Calculations on random substitution of aluminum by tungsten in AlNi [Pm-3m, no. 221] (2.8 per 100 lattice sites, or 6% of the Al sites) with PBEsol yield a minimum interatomic distance r_min for W-W pairs of 2.50 Å, a closest W···Al contact of 2.84 Å, a closest W···Ni contact of 2.40 Å, a minimum interatomic distance r_min for Al-Al pairs of 2.80 Å, a closest Al···Ni contact of 2.38 Å and a minimum interatomic distance r_min for Ni-Ni pairs of 2.74 Å.